Computed values

HSE06 predicts that LaPtGe2Al (I4mm, #107) (on the lattice of LaPtGe2Si) has a calculated band-gap energy of 0.00 eV. MGGAC gives YPb2BiO6 (C2/m, #12) a calculated band-gap energy of 2.08 eV. PBEsol predicts that Ta4GaC2As (P-6m2, #187) (on the lattice of Ta4SnC2As) has a calculated band-gap energy of 0.00 eV. HSE06 predicts that h-boron nitride (P6_3/mmc, #194) has a calculated band-gap energy of 5.50 eV. Measurements on BN (P63/mmc) find a band gap of 6.0 eV (hexagonal). evGW@r2SCAN gives InGa3P3As (R3m) (-1% biaxial strain in the (0001) plane) a calculated band-gap energy of 1.42 eV. PBEsol gives Cu3Si2 (R-3m, #166) a calculated band-gap energy of 0.00 eV. HISS predicts that NbW4Mo (C2/m, #12) has a calculated band-gap energy of 0.00 eV. HSE06 predicts that Cs4Na2Li2Te3Se (Fmm2) has a calculated band-gap energy of 2.93 eV.